crystal	symmetry	case	theory	result
AgPt2Y2	Immm, orthorhombic	lattice parameters set to Y2Pt2Cu values	r²SCAN	average nearest-neighbor distance 2.725 Å; average of the 4 shortest interatomic distances from the Ag site 2.640 Å
Y2In2S	R-3m	+2% biaxial strain in the (0001) plane, other dimensions held	r²SCAN	average nearest-neighbor distance 2.775 Å; distance from yttrium to the closest atom in its first coordination shell 2.733 Å; longest Y–neighbour distance in the first coordination sphere 2.733 Å
VBiO4	C2/m, monoclinic	lattice parameters set to InVO4 values	HSE	average nearest-neighbor distance 1.758 Å; average of the 6 shortest interatomic distances from the Bi site 2.347 Å
ZnCaLi2Rb2Se4	C222, orthorhombic	+2.25% [010]/[001] shear strain	r²SCAN	average nearest-neighbor distance 2.763 Å; distance from selenium to the closest atom in its first coordination shell 2.497 Å; longest Se–neighbour distance in the first coordination sphere 2.779 Å
Ga5AlN4As2	P3m1	on the lattice of Ga5AlN4P2	r²SCAN	average nearest-neighbor distance 2.004 Å; average of the 4 shortest interatomic distances from the As site 2.309 Å
Y2Se3	P21/m, monoclinic	lattice parameters set to Bi2Se3 values	GGA-PBEsol	average nearest-neighbor distance 2.807 Å; average of the 6 shortest interatomic distances from the Y site 2.886 Å
AlTl4AgSe8	P-42m, tetragonal	lattice parameters set to AgIn4AlSe8 values	r²SCAN	average nearest-neighbor distance 2.546 Å; average of the 4 shortest interatomic distances from the Tl site 2.675 Å
2H β-CuCNS	-	+5.4% [0001]/[1-100] shear strain	r²SCAN	average nearest-neighbor distance 1.469 Å; distance from copper to the closest atom in its first coordination shell 1.885 Å; longest Cu–neighbour distance in the first coordination sphere 1.885 Å